Simulation summary

Formula; Space group; Case; Theory; Remark; Volume [A^3/atom]
C2ZnN2Se2; P21/c; -; r2SCAN+D3(BJ)-ATM; -; 19.5
TmAgSe2; P-421m; -; GGA-PBEsol; -; 23.3
LaPdIn; P-6m2; -; PET-OMAD-S (machine-learned potential); doubtful: it relaxed to a cell whose proportions differ from the given one's by over 8%; 23.6
LiNbO3-type zinc metatitanate; -; uniaxial strain ∥ [0001]: +1.2%; r2SCAN meta-GGA; -; 10.4